Computed values

We ran RPBE-D3//r²SCAN+rVV10 on AlMe3 adsorbed on bare bixbyite Y2O3(111) (undissociated, 0.52 molecules/nm²) (remark: not checked against measurements) and found that its adsorption energy (against half a free Al2Me6 molecule) is -2.05 eV.
When the N_O defect in a-In-Ga-O (In/Ga = 3/1) (average of 5 sites where the defect anion has 1 In and 2 Ga neighbors, Fermi level at the CBM, relative to ½N2 and ½O2) is calculated with HSE06 (remark: a learned potential made the glass; not checked against measurements, and a related check on crystals missed; a single hole may be bound too weakly), the formation energy (charge 0) is 4.68 eV.
When the Si2H6* + F* → SiH3SiH2* + HF* step on the (111) surface of Mo is calculated with harmonic transition-state theory on optB88-vdW//rev-vdW-DF2 (remark: the same calculation in rev-vdW-DF2 missed its lab check on barriers; the path may rise further; only an estimate, as no saddle converged; further bonds break past the saddle), the log10 of the forward rate constant in s⁻¹ (200 °C, per site at unit coverages) is 10.9, the log10 of the forward rate constant in s⁻¹ (300 °C, per site at unit coverages) is 11.1, the log10 of the forward rate constant in s⁻¹ (400 °C, per site at unit coverages) is 11.2 and the log10 of the backward rate constant in s⁻¹ (300 °C, per site at unit coverages) is 12.3.
We ran HSE06-D3(BJ)//r²SCAN+rVV10 on the reaction AlBr3* → Al vacancy + AlBr3(g) at a top Al atom (originally bonded to 3 F and 3 O) on fluorinated α-Al2O3(0001) with 10.2×10¹⁴ F/cm² (rebuilt surface structure, A_cell = 1.37 nm²) (remark: not checked against measurements; a state may be metastable; the starting site has a lower form; the surface has many rebuilt forms, and lower ones may exist) and found that its desorption energy of the etch product is 4.50 eV.
We ran optB88-vdW//rev-vdW-DF2 on TaNBr2* dissociation into TaBr2* and N* on the N-terminated ε-TaN(10-11) surface (remark: the same calculation in rev-vdW-DF2 missed its lab check; the saddle has no imaginary mode on a rigid slab) and found that its activation barrier from the adsorbed reactant is 1.61 eV.
We ran B2GP-PLYP-D3(BJ)//ωB97X-D3(BJ) on the gas-phase ion-pair formation e⁻ + AlOF → AlF⁺ + O⁻ + e⁻ (remark: not checked against measurements) and found that its thermochemical threshold energy at 0 K is 12.38 eV.
When one cobalt atom on free-standing monolayer 1H-MoSe2 with oxygen in place of one selenium of the upper face is calculated with r²SCAN+rVV10 (remark: not checked against measurements; assumes that the spin changes freely), the barrier to pass through the sheet from where it lands (from above) is 1.52 eV and the barrier to pass through the sheet from where it lands (from below) is 1.50 eV.
We ran rev-vdW-DF2 on the reaction Ru(chd)(CO)2* → Ru(CO)2* + chd* on Al-terminated RuAl(100) (chd: 1,3-cyclohexadiene) (remark: this method missed its lab check; no saddle was found on the path) and found that its energy of the proposed path's top above the adsorbed reactant is 0.77 eV.
We ran r²SCAN with semicore states on an O atom (bonded to 3 In at 2.05 to 2.19 Å) in amorphous 3:1:2 indium-gallium-zinc oxide (non-defective cell, melt-quench realization 1) (remark: such values missed their lab check; a learned potential made the glass) and found that its quadrupole coupling C_Q of ¹⁷O is 6.11 MHz.
When fcc Cu(111) under a graphene monolayer (slab supercell with a 89 Å² surface area per side) is calculated with r²SCAN + Boltzmann transport (remark: this method missed its lab check; the layer has no moiré or disorder to scatter from), the diffuseness 1 - p of electron scattering (share of drift momentum lost, 0 if specular) is 0.199 and the added resistivity times thickness per surface of a thick film is 2.32 μΩ cm nm.
We ran r2SCAN on a Zn atom (bonded to 4 O; 2.34 Å from the defect) at interstitial H (charge -1; as a hydroxyl; nearest metals Zn at 2.3 Å, Zn at 2.3 Å, Ga at 2.5 Å, Ga at 2.8 Å and In at 3.0 Å) in amorphous In-Ga-Zn oxide (In:Ga:Zn = 1:1:2) (remark: not checked against measurements; a learned potential made the glass; metals trap two of the electrons, and in HSE06 such forms are almost never as stable as charge +1; without the cell's charged background, about 0.2 eV higher per unit of positive charge; with the core hole its sign may differ) and found that its initial-state Zn 1s binding-energy shift (relative to its element's mean in the defect-free film) is 0.43 eV and its initial-state Zn 1s binding-energy shift (relative to the same atom without the defect) is 0.52 eV.
When P42/nmc ZrO2 containing 6.25 cation% Gd, 6.25 cation% Sc and compensating vacancies on 3.12% of O sites (fully relaxed Zr28Gd2Sc2O62 supercell, one special quasi-random structure) is calculated with r²SCAN+rVV10 (remark: not checked against measurements; 4f levels left out), the theoretical band gap (counting any defect levels) is 4.41 eV.
When N-substituted t-phase Hf0.5Zr0.5O2 (space group P42/nmc), 6.25% of anion sites N, 3.12% of O sites vacant for charge compensation (fully relaxed Hf16Zr16O58N4 supercell, one special quasi-random structure) is calculated with HSE06 on r²SCAN+rVV10 geometries (remark: the same calculation in r2SCAN+rVV10 missed its lab check), the energy relative to the polar Pca21 phase is 11.6 meV per formula unit.
When the etch step (*Si)Si(OH)3 + HCl(g) → *SiH + SiCl(OH)3(g) (HCl breaking the last Si-Si back bond) on H-covered Si(111) with one adatom bound to each topmost Si (simulation box with 1.15 nm² in-plane area) is calculated with transition-state theory on HSE06-D3(BJ)//r²SCAN+rVV10 with a ωB97M-V cluster correction (remark: r2SCAN+rVV10 missed its lab check on barriers), the log10 of the rate of crossing the barrier in s⁻¹ (from the gas at 1 Torr, per free site, 25 °C) is -17.8, the log10 of the rate of crossing the barrier in s⁻¹ (from the gas at 1 Torr, per free site, 250 °C) is -9.4, the log10 of the rate of crossing the barrier in s⁻¹ (from the gas at 1 Torr, per free site, 600 °C) is -4.9, the log10 of the rate constant of crossing the barrier in s⁻¹ (from the adsorbed state, 25 °C) is -13.3, the log10 of the rate constant of crossing the barrier in s⁻¹ (from the adsorbed state, 250 °C) is -2.8 and the log10 of the rate constant of crossing the barrier in s⁻¹ (from the adsorbed state, 600 °C) is 2.8.
When wurtzite Al0.83Sc0.17N with Lu on 12.5% of the cation sites (stress-free, one quasi-random Al34Sc8Lu6N48 cell) is calculated with HSE06, the longitudinal sound speed along c at open circuit is 7.87 km/s.
We ran r²SCAN+rVV10 on perovskite SrTiO3 with 1 Ba for Sr in 4 formula units ((001) film clamped to the lattice of SrVO3, space group Cmm2) (remark: not checked against measurements; for one orientation of the dopants) and found that its largest displacement of O from its ideal site is 0.15 Å.
We ran r2SCAN on an O atom (bonded to 1 In, 1 Ga and 1 Zn; 2.72 Å from the defect) at an O vacancy holding one H (charge -1; as H on metal; the missing O was bonded to 1 In and 2 Ga; nearest metals Ga at 1.9 Å, In at 2.0 Å, Ga at 2.7 Å, Zn at 3.1 Å and Zn at 3.3 Å) in amorphous 2:1:1 indium-gallium-zinc oxide (remark: not checked against measurements; a learned potential made the glass; it may ionize in a larger cell; metals trap two of the electrons, and in HSE06 such forms are almost never as stable as charge +1; without the cell's charged background, about 0.2 eV higher per unit of positive charge; with the core hole its sign may differ) and found that its initial-state O 1s binding-energy shift (relative to its element's mean in the defect-free film) is -0.26 eV and its initial-state O 1s binding-energy shift (relative to the same atom without the defect) is 0.07 eV.
When interstitial Na at the coherent twin boundary on (111) in GaAs (space group F-43m) (a rotation twin, charge +1) is calculated with r²SCAN (VASP), the Bader charge of Na (on the lowest site in the fault) is 0.8 e, the shortest Na-As distance (on the lowest site in the fault) is 2.740 Å, the Bader charge of Na (far from the fault) is 0.8 e and the shortest Na-Ga distance (far from the fault) is 2.640 Å.
When the gas-phase ion-pair formation e⁻ + BH2(SMe) → BH(SMe)⁺ + H⁻ + e⁻ is calculated with CCSD(T)//ωB97X-D3(BJ) (remark: not checked against measurements), the thermochemical threshold energy at 0 K is 10.80 eV.
When the reaction RuH2* → RuH* + H* on Ru/Si-terminated CsCl-type RuSi(110) is calculated with RPBE//rev-vdW-DF2, the activation barrier from the adsorbed reactant is 0.51 eV.
When the reaction [C6H13S]* + Hf(NMe2)4 → NMe2* + [C6H13S]Hf(NMe2)3 (Hf(NMe2)4 = tetrakis(dimethylamido)hafnium) at a full inhibitor layer of hexanethiol (bound by HexSH → C6H13S* + ½ H2; 6.1 per nm²), less one molecule per cell, on bare W(110) slab (in-plane cell area 1.48 nm², pressure of the gas 10 Pa) is calculated with transition-state theory on rev-vdW-DF2//r²SCAN+rVV10 (remark: not checked against measurements; from a constrained structure, not a true saddle; the reference layer relaxed to a lower form; with estimated vibrations), the log10 of the rate constant of the reaction from the adsorbed state in s⁻¹ (250 °C) is -57.7.
When a Ga atom (bonded to 4 O; 2.60 Å from the defect) at interstitial H (charge -1; as a hydroxyl; nearest metals Zn at 2.2 Å, Ga at 2.4 Å, Ga at 2.6 Å, In at 2.7 Å and Ga at 3.1 Å) in amorphous InGaZnO4 is calculated with r2SCAN (remark: such values missed their lab check; a learned potential made the glass; the structure isn't a minimum in HSE06; metals trap two of the electrons, and in HSE06 such forms are almost never as stable as charge +1; includes a lasting rearrangement of the glass), the quadrupole coupling C_Q of ⁷¹Ga is -10.8 MHz and the field-gradient asymmetry η is 0.48.
We ran rev-vdW-DF2 on the C(CH2CH)CH(O)CHCHCHCH ring adsorbed on Ru(10-11) and found that its shortest bond from adsorbate C to surface Ru is 2.05 Å, its shortest bond from adsorbate O to surface Ru is 2.08 Å, its longest C-C bond length within the adsorbate is 1.53 Å and its C-O bond length within the adsorbate is 1.46 Å.
When HI* + O* → OH* + I* on the silicon-terminated (110) surface of Mo3Si is calculated with RPBE//rev-vdW-DF2, the activation barrier from the separately adsorbed reactants is 0.01 eV.
When C14 Laves phase Na2Ba (space group P63/mmc) (r2SCAN structure) is calculated with LAK + Boltzmann transport with a constant relaxation time (remark: the same calculation in r2SCAN missed its lab check on Hall coefficients for a constant mean free path; a lower, magnetic state may exist), the ordinary weak-field Hall coefficient at 295 K (negative if electron-like) (field along a) is -3.15 ×10⁻¹⁰ m³/C, the ordinary weak-field Hall coefficient at 295 K (negative if electron-like) (field along c) is -6.47 ×10⁻¹⁰ m³/C and the ordinary weak-field Hall coefficient at 295 K (negative if electron-like) (averaged over directions) is -4.26 ×10⁻¹⁰ m³/C.
When site-exchange disorder in Os-Al compound OsAl (space group Pm-3m, #221) (long-range order parameter S = 0.00, with 1 fully ordered and 0 fully disordered) is calculated with PBEsol (remark: the lattice partly rebuilt itself on relaxing; a cell changed shape, which a film might not allow), the root-mean-square displacement of the atoms from their lattice sites is 0.46 Å and the largest principal strain against the perfect crystal at equal volume (in any cell, uncertain by up to 2 points) is 10.5 %.
When the aqueous cleavage of the Al-O bond of Al(OH)2(H2O)-OAl(OH)2(H2O) (a cluster model of Al2O3) by Cl⁻ (3 further explicit waters, etchant at 1 mol/L, a path on which the metal first binds the new group) is calculated with r²SCAN-D4/SMD//B3LYP-D4 (remark: this method missed its lab check; includes the metal's uptake of water; the metal may hold too few waters; forms with a further bridge, which can be much lower, were left out), the Gibbs energy of the reactant complex relative to the separated reactants (25 °C) is -18.5 kJ/mol, the Gibbs energy of the first transition state relative to the separated reactants (Al-Cl forms, 25 °C) is 1.4 kJ/mol, the Gibbs energy of the intermediate relative to the separated reactants (with the bond whole and a new group other than water on the metal, 25 °C) is -3.1 kJ/mol, the Gibbs energy of the second transition state relative to the separated reactants (Al-O breaks, 25 °C) is 27.1 kJ/mol and the Gibbs energy of the product complex relative to the separated reactants (25 °C) is 8.6 kJ/mol.
When the transition state of the gas-phase ligand exchange Ru(dmpd)2 + Al(CH3)3 → Ru(dmpd)(CH3) + Al(dmpd)(CH3)2 (singlet path, step 1 of 2; dmpd: 2,4-dimethylpentadienyl) is calculated with ωB97X-D3(BJ), the magnitude of the imaginary frequency is 106 cm-1 and the total Hirshfeld charge on the first reactant's atoms is 0.35 e.
When interstitial O in amorphous In-Ga-Zn oxide (In:Ga:Zn = 1:3:2) (at a site where it rests at charge 0 as a peroxide ion, with O bonded to Zn at 2.06 Å, In at 2.16 Å, Zn at 2.17 Å, and O bonded to Zn at 1.94 Å, Zn at 1.99 Å) is calculated with DD-PBE0 (remark: a learned potential made the glass; not checked against measurements, and a related check on crystals missed; a single hole may be bound too weakly; one site in one model), the transition level below conduction band (0/-1) is 1.56 eV, the transition level below conduction band (-1/-2) is 1.95 eV, the transition level above valence band (0/-1) is 2.34 eV and the transition level above valence band (-1/-2) is 1.95 eV.
We ran HSE06 on the vacancy–vacancy complex (VMg–VMg) in rock-salt MgO (charge -2, spin 1, about D2h symmetry) and found that its net spin on all the Mg atoms is -0.01 electrons and its net spin on all the O atoms is 2.01 electrons.
We ran r2SCAN on glide on (10-10) with slip vector 1/3[-12-10] in AlN (aluminum nitride) (space group P6_3mc, #186) (d = 1.79 Å between the planes either side of the cut, ne = 2×10²⁰ cm^-3) (remark: not checked against measurements) and found that its unstable stacking fault energy (relaxed only along the normal) is 2738 mJ/m², its fraction of the slip at the energy's maximum (relaxed only along the normal) is 0.5 and its greatest restoring stress (relaxed only along the normal) is 28.21 GPa.
We ran r²SCAN+rVV10 on the reaction O-Hf(C5H5)(NMe2)2* + MeOH → O-Hf(C5H5)(NMe2)(OMe)* + HNMe2 (co-reactant's ligand exchange; following O-H* + HfCp(NMe2)3 → O-Hf(C5H5)(NMe2)2* + HNMe2; the grafted Hf is bonded to one O of the surface) on α-cristobalite SiO2(101) with 4.9 single silanols per nm² (1.63 nm² cell) (remark: the saddle covers only part of the step) and found that its Hf-O distance at the transition state (a bond that the reaction forms) is 4.16 Å, its H-O distance at the transition state (a bond that the reaction forms) is 3.01 Å, its H-N distance at the transition state (a bond that the reaction forms) is 1.25 Å, its O-H distance at the transition state (a bond that the reaction breaks, shorter of two) is 0.97 Å, its O-H distance at the transition state (a bond that the reaction breaks, longer of two) is 1.25 Å and its Hf-N distance at the transition state (a bond that the reaction breaks) is 2.19 Å.